DFT results

Compound & Space group & Case & Functional & Remark & Result \\
\hline
orthorhombic VNiGe & Pnma, No. 62 & - & WC & - & density of states within about 0.4 eV of the Fermi energy 0.813 states/eV per atom \\
MgSc3Pt2 & Pmc21 & Hf substituting for Sc (site 1 of 3), 1 in 12 & r²SCAN & - & density of states within about 0.4 eV of the Fermi energy 0.744 states/eV per atom \\
TaWS$_2$Se$_2$ & - & neutral S monovacancy (next to 2 Ta and 1 W) in a sheet, 36-atom host supercell & HSE & doubtful: the average over energy may be far from the value at the Fermi level itself, and can even change the other way & density of states within about 0.4 eV of the Fermi energy 0.150 states/eV per atom \\
hexagonal BaZnGa & P6$_3$/mmc, No. 194 & Ca at the Ba position, substitution level 1/8 & vdW-DF2 & - & density of states within about 0.4 eV of the Fermi energy 0.829 states/eV per atom \\
orthorhombic Ti$_6$Co$_5$Ir & Immm, No. 71 & - & r²SCAN & - & density of states within about 0.4 eV of the Fermi energy 0.639 states/eV per atom; spin polarization around the Fermi energy 65.09 %; largest on-site spin moment 1.467 μ_B \\
Nb5Si3 & P63/mcm & K substituting for Nb (8-fold site), 1 in 20 & r²SCAN & - & density of states within about 0.4 eV of the Fermi energy 0.646 states/eV per atom \\
monoclinic Mg$_2$Pd$_5$Au$_5$ & C2/m, No. 12 & neutral Au monovacancy (next to 2 Au, 4 Mg and 6 Pd), 36-atom host supercell & HSE & - & density of states within about 0.4 eV of the Fermi energy 0.254 states/eV per atom \\
orthorhombic In$_2$AlN$_2$As & Imm2, No. 44 & Hg at the In position, substitution level 1/10 & MS-PBEl & - & density of states within about 0.4 eV of the Fermi energy 0.091 states/eV per atom \\
Y3PtIn5 & P31m & Ge substituting for In (9-fold site), 1 in 15 & r²SCAN & - & density of states within about 0.4 eV of the Fermi energy 0.310 states/eV per atom \\
cubic CoPt$_3$Al$_4$ & Im$\bar{3}$m, No. 229 & - & LDA & - & density of states within about 0.4 eV of the Fermi energy 0.505 states/eV per atom; spin polarization around the Fermi energy -15.45 %; largest on-site spin moment 0.602 μ_B \\
orthorhombic Pt$_3$AgCu$_4$ & Pmm2, No. 25 & - & GGA-PBEsol & - & density of states within about 0.4 eV of the Fermi energy 0.537 states/eV per atom; polycrystalline shear modulus in the Voigt-Reuss-Hill approximation 54.81 GPa; VRH Young's modulus 150.6 GPa; ω$_{max}$(Γ) of the simulation cell 231.2 cm⁻¹; Poisson's ratio (Voigt–Reuss–Hill average) 0.374; longitudinal wave velocity of the polycrystalline aggregate 4.326 km/s \\
tetragonal V$_2$Mn$_4$GeSi & P4/mmm, No. 123 & neutral vanadium antisite on the Ge site, 32-atom host supercell & GGA-PBEsol & - & density of states within about 0.4 eV of the Fermi energy 0.679 states/eV per atom; spin polarization around the Fermi energy -40.85 %; net spin magnetisation per cell 6.623 μ_B; largest on-site spin moment 0.726 μ_B \\
La2Pt3AuSi4 & P-4m2 & - & r²SCAN & - & density of states within about 0.4 eV of the Fermi energy 0.407 states/eV per atom \\
rhombohedral Ta$_2$WB$_6$ & R$\bar{3}$m, No. 166 & - & r²SCAN & - & density of states within about 0.4 eV of the Fermi energy 0.334 states/eV per atom; polycrystalline shear modulus in the Voigt-Reuss-Hill approximation 185.4 GPa; VRH Young's modulus 463.6 GPa; mixing enthalpy with respect to P6/mmm TaB$_2$ and P6/mmm WB$_2$ -0.793 meV per atom; Poisson's ratio (Voigt–Reuss–Hill average) 0.250; longitudinal wave velocity of the polycrystalline aggregate 6.685 km/s \\
rhombohedral Co$_3$Sn$_2$ & R$\bar{3}$m, No. 166 & neutral Sn monovacancy (6-fold site), 30-atom host supercell & GGA-PBEsol & - & density of states within about 0.4 eV of the Fermi energy 1.289 states/eV per atom; spin polarization around the Fermi energy -45.58 %; net spin magnetisation per cell 12.19 μ_B; largest on-site spin moment 1.210 μ_B \\
orthorhombic La$_2$Au & Pnma, No. 62 & Ni at the Au position, substitution level 1/8 & r²SCAN & - & density of states within about 0.4 eV of the Fermi energy 0.914 states/eV per atom \\
rhombohedral Sc$_2$InS & R$\bar{3}$m, No. 166 & - & r²SCAN & - & density of states within about 0.4 eV of the Fermi energy 0.468 states/eV per atom \\
triclinic Sn$_2$Si$_5$C$_2$Ge$_5$ & P1, No. 1 & neutral Ge antisite on the Sn site (next to 4 Ge), 28-atom host supercell & GFN1-xTB (tight binding) & - & density of states within about 0.4 eV of the Fermi energy 0.138 states/eV per atom \\
monoclinic Mg$_2$AuGa$_2$ & C2/m, No. 12 & Li at the Au position, substitution level 1/6 & r²SCAN & - & density of states within about 0.4 eV of the Fermi energy 0.278 states/eV per atom \\
rhombohedral LaIrAl$_2$ & R3m, No. 160 & Ni at the Al position (site 2 of 2), substitution level 1/16 & LDA & - & density of states within about 0.4 eV of the Fermi energy 0.664 states/eV per atom \\
tetragonal Pt$_2$AgSe$_4$ & I4$_1$/amd, No. 141 & Sb at the Pt position, substitution level 1/8 & GGA-PBEsol & - & density of states within about 0.4 eV of the Fermi energy 0.466 states/eV per atom \\
Nb4Mo5 & I4/mmm & - & HSE & - & density of states within about 0.4 eV of the Fermi energy 0.484 states/eV per atom \\
Y3InN2 & P63/mmc & Ti substituting for Y (3-fold site), 1 in 18 & GGA-PBEsol & - & density of states within about 0.4 eV of the Fermi energy 0.397 states/eV per atom \\
orthorhombic MoCuAl$_2$ & Cmmm, No. 65 & neutral Al antisite on the Mo site, 32-atom host supercell & r²SCAN+rVV10 & - & density of states within about 0.4 eV of the Fermi energy 0.361 states/eV per atom \\
body-centered cubic gold & - & Ni substitutional, Ni doping level: 3.12% & r²SCAN-L & - & density of states within about 0.4 eV of the Fermi energy 0.341 states/eV per atom \\
tetragonal CaPdRhGe$_2$ & I$\bar{4}$m2, No. 119 & neutral Rh antisite on the Ge site, 25-atom host supercell & r²SCAN+SOC & - & density of states within about 0.4 eV of the Fermi energy 0.493 states/eV per atom \\
monoclinic W$_3$O$_8$ & P2/c, No. 13 & - & HSE & - & density of states within about 0.4 eV of the Fermi energy 0.231 states/eV per atom \\
D024 TiPd3 & P63/mmc & Au substituting for Pd (site 1 of 2), 1 in 36 & HISS & - & density of states within about 0.4 eV of the Fermi energy 0.285 states/eV per atom \\
tetragonal HfTi$_2$In & P4/mmm, No. 123 & neutral Hf antisite on the In site, 32-atom host supercell & r²SCAN & - & density of states within about 0.4 eV of the Fermi energy 1.120 states/eV per atom \\
tetragonal ZrNi$_5$As & P4/mmm, No. 123 & neutral Ni antisite on the Zr site, 28-atom host supercell & HSE & - & density of states within about 0.4 eV of the Fermi energy 0.292 states/eV per atom; spin polarization around the Fermi energy -7.83 %; net spin magnetisation per cell 1.586 μ_B; largest on-site spin moment 1.375 μ_B \\
trigonal TiMoSi$_3$C$_5$ & P3m1, No. 156 & Bi at the Ti position, substitution level 1/4 & r²SCAN & - & density of states within about 0.4 eV of the Fermi energy 0.275 states/eV per atom \\
trigonal La$_3$Al$_4$Si$_6$ & P$\bar{3}$m1, No. 164 & - & rev-vdW-DF2 & - & density of states within about 0.4 eV of the Fermi energy 0.329 states/eV per atom \\